Simulation summary

| crystal | symmetry | expt. | functional | result |
|---|---|---|---|---|
| TbMgNi | Cmcm | - | r²SCAN | E_f -0.31 eV atom⁻¹ |
| BaPdAs | P213 | - | r²SCAN | net magnetization 0.00 Bohr magnetons per atom |
| damiaoite (PtIn2) | - | density 10.94 g/cm³ (damiaoite, given as specific gravity) | r²SCAN | mass per unit volume 10.74 g/cc; formation energy ΔE_cp relative to the most competing phases -50 meV per atom; E_coh 4.10 eV atom⁻¹; Fermi-level density of states 0.37 per eV per atom |
| Sr2La7In3N3 | Cmmm | - | GGA-PBE | E_f -0.80 eV atom⁻¹ |